Computed values

Co₄Ta₇B₇Te₂ (Cm) by r²SCAN+rVV10 -> ΔHf -0.6 eV per atom
BaC₂O₄·H₂O (C2/m) by r²SCAN+rVV10 -> ΔHf -1.7 eV per atom